With r²SCAN, we obtain for cobalt arsenide (CoAs) [Pnma, #62] a magnetic Curie temperature of 57 K. Calculations on Sc8PdZn2 [C2/m, #12] with r²SCAN yield a magnetic Curie temperature of 43 K. With r²SCAN, we obtain for potassium hexabromoiridate(IV) (K2IrBr6) [C2/m, #12] a magnetic Curie temperature of 91 K, a magnetic ordering temperature in the mean-field approximation of 128 K, an asymptotic Curie temperature of 128 K, a D_sw of 411 meV Å² and a magnetic exchange stiffness (A_ex) of 0.63 pJ/m. Calculations on MgTi4Se8 [C2/m, #12] with r²SCAN yield a magnetic Curie temperature of 143 K and a magnon energy bandwidth of 486 meV. With r²SCAN, we obtain for TiMn [Pm-3m] a magnetic Curie temperature of 814 K, a magnetic ordering temperature in the mean-field approximation of 986 K, an asymptotic Curie temperature of 985 K, a magnon energy bandwidth of 577 meV, a D_sw of 1280 meV Å² and a magnetic exchange stiffness (A_ex) of 18 pJ/m. Experiment gives CoMnGaO4 (spinel, Fd-3m) a Curie-Weiss temperature of -264 K. Calculations on CoMnGaO4 [P4122, #91] with r²SCAN yield a magnetic Curie temperature of 141 K, a magnetic ordering temperature in the mean-field approximation of 216 K, an asymptotic Curie temperature of -279 K, a magnon energy bandwidth of 40 meV, a D_sw of 332 meV Å² and a magnetic exchange stiffness (A_ex) of 1.8 pJ/m. Calculations on Li2V6O13 [C2/m, #12] with r²SCAN yield a magnetic Curie temperature of 147 K, a D_sw of 137 meV Å² and a magnetic exchange stiffness (A_ex) of 1.4 pJ/m. Calculations on MgCrVO4 [Imma, #74] with r²SCAN yield a magnetic Curie temperature of 133 K, a magnetic ordering temperature in the mean-field approximation of 252 K, a D_sw of 214 meV Å² and a magnetic exchange stiffness (A_ex) of 1.2 pJ/m. With r²SCAN, we obtain for Rb2CuVBr6 [P-3m1, #164] a magnetic Curie temperature of 20 K, a magnetic ordering temperature in the mean-field approximation of 28 K and an asymptotic Curie temperature of 28 K. Calculations on CaSc(BO3)2 [R-3, #148] with r²SCAN yield a magnetic Curie temperature of 76 K, a D_sw of 376 meV Å² and a magnetic exchange stiffness (A_ex) of 1.3 pJ/m. With r²SCAN, we obtain for La5AuGe2 [I4/mcm, #140] a magnetic Curie temperature of 23 K and a magnon energy bandwidth of 324 meV. Calculations on EuMgF4 [Cmcm, #63] with r2SCAN+U yield a magnetic Curie temperature of 1.4 K, a magnetic ordering temperature in the mean-field approximation of 2.1 K, an asymptotic Curie temperature of 2.1 K, a magnon energy bandwidth of 0.22 meV, a D_sw of 0.39 meV Å² and a magnetic exchange stiffness (A_ex) of 0.01 pJ/m.